Computed values

compound	space group	case	functional	remark	result
NiRuSi4	P4/mmm, No. 123	Si_Ni⁰, 24-atom supercell	RPBE	-	near-Fermi-level density of states (DOS, window half-width ≈ 0.4 eV) 0.279 states/eV per atom
Ni5Pd4Fe2Mn	Pmm2, No. 25	Co_Ni (next to 4 Fe, 4 Ni and 4 Pd), x_Co = 10%	DFT (PBEsol)	-	near-Fermi-level density of states (DOS, window half-width ≈ 0.4 eV) 0.842 states/eV per atom; spin polarization around the Fermi energy -39.07 %; total magnetization of the cell 28.98 μB; maximum local spin moment 3.396 μB
VWN2	P6_3/mmc, No. 194	-	revTPSS	-	near-Fermi-level density of states (DOS, window half-width ≈ 0.4 eV) 0.294 states/eV per atom
Ir5Ru3	Amm2, No. 38	Ru_Ir⁰ (site 3 of 3), 32-atom supercell	SCAN	-	near-Fermi-level density of states (DOS, window half-width ≈ 0.4 eV) 0.930 states/eV per atom
InGaAsSb	P3m1	Pb substituting for Ga, 1 in 9	TPSS	-	near-Fermi-level density of states (DOS, window half-width ≈ 0.4 eV) 0.172 states/eV per atom
MoWNb2S8	Pmm2, No. 25	P_S (next to 1 Nb and 2 W), sublattice concentration 1/16	DFT-LDA	-	near-Fermi-level density of states (DOS, window half-width ≈ 0.4 eV) 0.481 states/eV per atom
Hf2SiGe	Pmmm	-	LDA (VWN)	-	near-Fermi-level density of states (DOS, window half-width ≈ 0.4 eV) 0.472 states/eV per atom
Bi2Pd	I4/mmm	under -1.2% of biaxial strain in the (001) plane	rev-vdW-DF2	-	near-Fermi-level density of states (DOS, window half-width ≈ 0.4 eV) 0.423 states/eV per atom
Nb2Ti5N7	C2/m, No. 12	V_N⁰ (site 1 of 4), 42-atom supercell	r2SCAN meta-GGA	-	near-Fermi-level density of states (DOS, window half-width ≈ 0.4 eV) 0.421 states/eV per atom
NbMo3N4	P-6m2	neutral Mo vacancy (site 2 of 2), 32-atom cell	r2SCAN meta-GGA	-	near-Fermi-level density of states (DOS, window half-width ≈ 0.4 eV) 0.345 states/eV per atom
SnHfSe3Te	P3m1, No. 156	Cl_Se (site 1 of 3), x_Cl = 3.7%	rev-vdW-DF2	-	near-Fermi-level density of states (DOS, window half-width ≈ 0.4 eV) 0.188 states/eV per atom
GaIn3Se2S4	P1, No. 1	-	DFT-LDA	doubtful	near-Fermi-level density of states (DOS, window half-width ≈ 0.4 eV) 0.020 states/eV per atom
ordered Ge0.5Si4.5C2	Cm, No. 8	C_Si⁰ (site 9 of 9), 42-atom supercell	GFN1-xTB (tight binding)	-	near-Fermi-level density of states (DOS, window half-width ≈ 0.4 eV) 0.119 states/eV per atom
ordered Hf0.5Ti0.5N	P4/mmm, No. 123	V_Ti⁰, 32-atom supercell	DFT (PBEsol)	-	near-Fermi-level density of states (DOS, window half-width ≈ 0.4 eV) 0.386 states/eV per atom
alpha-ThSi2	-	La_Th, x_La = 10%	DFT (PBEsol)	-	near-Fermi-level density of states (DOS, window half-width ≈ 0.4 eV) 0.666 states/eV per atom
Zr2Hf4C3N3	Cm, No. 8	V_N⁰ (site 3 of 3), 24-atom supercell	DFT-LDA	-	near-Fermi-level density of states (DOS, window half-width ≈ 0.4 eV) 0.238 states/eV per atom
MoW2NbS8	P3m1, No. 156	Mo_W⁰ (site 1 of 2), 36-atom supercell	TPSS	doubtful	near-Fermi-level density of states (DOS, window half-width ≈ 0.4 eV) 0.187 states/eV per atom
Ti4ZrHfN6	C2/m, No. 12	-	r²SCAN+SOC	-	near-Fermi-level density of states (DOS, window half-width ≈ 0.4 eV) 0.376 states/eV per atom
TaNbN2	Imm2	neutral Nb vacancy, 32-atom cell	DFT-LDA	-	near-Fermi-level density of states (DOS, window half-width ≈ 0.4 eV) 0.227 states/eV per atom
SnIn3Au2	R3m, No. 160	V_In⁰ (site 3 of 3), 24-atom supercell	RPBE	doubtful	near-Fermi-level density of states (DOS, window half-width ≈ 0.4 eV) 0.347 states/eV per atom
Nb2SrBaO6	P4/mmm, No. 123	V_O⁰ (4-fold site), 30-atom supercell	DFT (PBEsol)	-	near-Fermi-level density of states (DOS, window half-width ≈ 0.4 eV) 0.319 states/eV per atom
TiNbRu4Al2	R-3m	Mo substituting for Nb, 1 in 4	DFT (PBE)	doubtful	near-Fermi-level density of states (DOS, window half-width ≈ 0.4 eV) 0.389 states/eV per atom
GaAg2	P-62m, No. 189	Sn_Ga (site 1 of 2), sublattice concentration 1/9	r2SCAN meta-GGA	-	near-Fermi-level density of states (DOS, window half-width ≈ 0.4 eV) 0.309 states/eV per atom
SnSi5C3Ge3	P1, No. 1	P_Ge (site 1 of 3), sublattice concentration 1/6	DFT (PBEsol)	-	near-Fermi-level density of states (DOS, window half-width ≈ 0.4 eV) 0.146 states/eV per atom